hcp In (P6$_3$/mmc, hexagonal) / DFT (r2SCAN) / hyperbolic window width: 0.00 eV / average interband contribution to Im(ε) in the 800–2500 nm range: 63
PuHCl$_5$ (C2/c, monoclinic) / hybrid DFT (HSE06) / calculated electronic band gap: 2.38 eV